Simulation summary

alpha-beryllium monoxide, Re_Be by DD-RSH-CAM → closest rhenium–oxygen distance, charge state -1 2.06 Å, off-center distance of the Re dopant, charge state -1 0.37 Å, closest rhenium–oxygen distance, charge state -2 1.95 Å, off-center distance of the Re dopant, charge state -2 0.33 Å, closest rhenium–oxygen distance, charge state -3 1.99 Å, off-center distance of the Re dopant, charge state -3 0.29 Å
polar orthorhombic (Pca21) HfO2 with La on 6.25% of the cation sites and P on 6.25% of the cation sites, stress-free, one quasi-random Hf28La2P2O64 cell, single domain, axis 1 the long one and 3 along the polarization as counted from fluorite by r²SCAN+rVV10 (remark: not checked against measurements; the polar phase is strongly distorted) → elastic constant C11 265 GPa, elastic constant C22 322 GPa, elastic constant C33 340 GPa, elastic constant C23 123 GPa, elastic constant C13 115 GPa, elastic constant C12 120 GPa